First-principles data

Within rev-vdW-DF2, Al(CH3)2Cp adsorbed on Al-terminated θ-CuAl2(001) is found to have a shortest Al(adsorbate)–Al(surface) bond length of 2.68 Å, a shortest Al–Cu bond length between adsorbate and surface of 2.71 Å, a shortest C–Al bond length between adsorbate and surface of 2.07 Å, a maximum Al-C bond length within the adsorbate of 2.15 Å and a longest carbon-carbon bond length in the adsorbate of 1.55 Å.

Within rev-vdW-DF2, Al(C₂H₅)₂F on Al-terminated γ-TiAl(110) is found to have a shortest Al(adsorbate)–Al(surface) bond length of 2.64 Å, a shortest Al–Ti bond length between adsorbate and surface of 2.89 Å, a shortest C–Al bond length between adsorbate and surface of 2.28 Å, a shortest F–Al bond length between adsorbate and surface of 1.86 Å, a maximum Al-C bond length within the adsorbate of 2.16 Å and a longest carbon-carbon bond length in the adsorbate of 1.54 Å.

Within rev-vdW-DF2, atomic Al adsorbed on Al-terminated RuAl(100) is found to have a shortest Al(adsorbate)–Al(surface) bond length of 2.75 Å.

Within rev-vdW-DF2, Al(CH3CH(CH2)CH3)Br2 adsorbed on Al/Sc-terminated Al3Sc(111) is found to have a shortest Al(adsorbate)–Al(surface) bond length of 2.62 Å, a shortest Al–Sc bond length between adsorbate and surface of 3.21 Å, a shortest Br–Sc bond length between adsorbate and surface of 2.81 Å, a shortest Br–Al bond length between adsorbate and surface of 3.00 Å, a maximum Al-Br bond length within the adsorbate of 2.57 Å and a length of the Al–C bond in the adsorbed state of 1.99 Å.

Within rev-vdW-DF2, Al(C₂H₅)₂(CH₃O) adspecies on the Al termination of Al₃Ta(110) (remark: some starts fell apart, so it may be short-lived) is found to have a shortest Al(adsorbate)–Al(surface) bond length of 2.65 Å, a shortest Al–Ta bond length between adsorbate and surface of 2.81 Å, a shortest C–Al bond length between adsorbate and surface of 2.15 Å, a shortest O–Al bond length between adsorbate and surface of 1.88 Å, a maximum Al-C bond length within the adsorbate of 2.38 Å and a d(C–C) in the adsorbate of 1.53 Å.

Within rev-vdW-DF2, Al(CH3CH(CH2)CH3)2(CH3) adsorbed on Al-terminated Al3Ti(110) (remark: some starts fell apart, so it may be short-lived) is found to have a shortest Al(adsorbate)–Al(surface) bond length of 2.68 Å, a shortest Al–Ti bond length between adsorbate and surface of 3.24 Å, a shortest C–Al bond length between adsorbate and surface of 2.15 Å, a maximum Al-C bond length within the adsorbate of 2.28 Å and a longest carbon-carbon bond length in the adsorbate of 1.54 Å.